First-principles data

| crystal | space group | case | theory | remark | result |
|---|---|---|---|---|---|
| Heusler ScPd<sub>2</sub>Ga | - | (111) slab, terminated by a half-occupied layer of Pd, with Ga beneath | r²SCAN | - | work function 4.5 eV |
| fluoborite (Mg<sub>3</sub>(BO<sub>3</sub>)F<sub>3</sub>) | - | Vac<sub>O</sub> center | r2SCAN with HSE06 band edges | further charges may be stable | emission width at 300 K (hole capture at charge 0) 0.98 eV |
| Cs2PtC2 | P-3m1 | Al on C's site | r2SCAN with HSE06 band edges | - | unpaired electrons (charge +1) 0.00; unpaired electrons (charge 0) 1; unpaired electrons (charge -1) 0.00 |
| beta-Ga<sub>2</sub>O<sub>3</sub> | C2/m, no. 12 | Mg<sub>Ga</sub>–S<sub>O</sub> center | HSE06 | - | metastable transition level above valence band (+4/+3) 0.28 eV; metastable transition level below conduction band (+4/+3) 3.90 eV; metastable transition level above valence band (+3/+2) 2.62 eV; metastable transition level below conduction band (+3/+2) 1.56 eV; metastable transition level above valence band (+2/+1) 0.85 eV; metastable transition level below conduction band (+2/+1) 3.34 eV |
| ordered In<sub>0.25</sub>Al<sub>0.75</sub>Sb | P-43m, no. 215 | Sb<sub>Al</sub> center | HSE06 | - | transition level above valence band (+2/+1) 0.51 eV; transition level below conduction band (+2/+1) 0.99 eV; transition level above valence band (+1/0) 0.88 eV; transition level below conduction band (+1/0) 0.62 eV |
| Zn<sub>0.889</sub>Mg<sub>0.111</sub>Te | F-43m, no. 216 | random solid solution | r2SCAN+rVV10 | - | mean nearest neighbour distances (Mg–Te) 2.75 Å; mean nearest neighbour distances (Zn–Te) 2.64 Å |
| BaMn<sub>2</sub>F<sub>6</sub> | P-31m, no. 162 | (11-20) slab, terminated by 2 F, with F beneath, from the bulk band edges | r2SCAN+U | - | electron affinity 2.2 eV |
| alpha-V2O5 | Pmmn | interstitial V, in the growth that favours it most | r2SCAN+rVV10 with HSE06 band edges | further charges may be stable | formation energy with Fermi level at valence band top (charge +5) -7.67 eV; formation energy with Fermi level at valence band top (charge +4) -6.68 eV; formation energy with Fermi level at valence band top (charge +3) -5.31 eV |